B3LYP-D4/C-PCM gives TS3, aqueous H₂O₂ attack on the Ga-O bond of Ga(OH)F(H₂O)-OGa(OH)₂(H₂O) (Ga₂O₃ cluster), O-O bond of H₂O₂ retained (3 further explicit waters, etchant at 1 mol/L, a path on which the metal first binds the new group; at this point: Ga-O breaks and H transfer) a Ga–O distance to the leaving group of 2.746 angstrom and a magnitude of the unstable-mode frequency of 66 1/cm.